1. Heusler ScPd2In (Fm-3m), (110) surface, 4.6 Å film: r2SCAN D(E) averaged from about 0.2 eV below to about 0.2 eV above E$_F$ 0.516 states/eV per atom
2. Zr3MoAl2N2 (P3m1), (11-20) surface, 7.9 Å film: r2SCAN+D3(BJ)-ATM D(E) averaged from about 0.2 eV below to about 0.2 eV above E$_F$ 0.520 states/eV per atom
3. Ti2Al3, (100) film, about 8 Å thick ({110} on the underlying cubic axes), with Ge for the outermost Al: r2SCAN D(E) averaged from about 0.2 eV below to about 0.2 eV above E$_F$ 0.689 states/eV per atom
4. La1 O3 (001) (Cmcm), 6.2 Å film: r2SCAN D(E) averaged from about 0.2 eV below to about 0.2 eV above E$_F$ 0.409 states/eV per atom
5. Sn1 Te4 Y4 (C2/m): PBEsol D(E) averaged from about 0.2 eV below to about 0.2 eV above E$_F$ 0.165 states/eV per atom
6. Ag4Al5 (P-1), (100) surface, 16.1 Å film: mTASK D(E) averaged from about 0.2 eV below to about 0.2 eV above E$_F$ 0.263 states/eV per atom
7. Ba5Mg4In4 (C2/m), (101) surface, 4.7 Å film: AM05 D(E) averaged from about 0.2 eV below to about 0.2 eV above E$_F$ 0.892 states/eV per atom
8. V3Mo4 (I4/mmm), (100) surface, 7.6 Å film: BEEF-vdW D(E) averaged from about 0.2 eV below to about 0.2 eV above E$_F$ 1.005 states/eV per atom
9. TiPSe (Immm), (100) surface, 10.0 Å film: r2SCAN+SOC D(E) averaged from about 0.2 eV below to about 0.2 eV above E$_F$ 0.320 states/eV per atom
10. Au1 Ba1 Mg1 (101) (P4/nmm), 11.9 Å film: LDA D(E) averaged from about 0.2 eV below to about 0.2 eV above E$_F$ 0.800 states/eV per atom
11. Co1 Fe1 Ni1 Pd1 (110) (P4mm), 7.2 Å film: vdW-DF-C09 D(E) averaged from about 0.2 eV below to about 0.2 eV above E$_F$ 1.008 states/eV per atom, electron spin polarization in an energy window around E$_F$ -70.82 %, maximum local spin moment 3.094 Bohr magnetons
12. CaCoMnGe2 (I-4m2), (100) surface, 3.9 Å film: r2SCAN D(E) averaged from about 0.2 eV below to about 0.2 eV above E$_F$ 0.534 states/eV per atom, electron spin polarization in an energy window around E$_F$ -6.69 %, maximum local spin moment 3.704 Bohr magnetons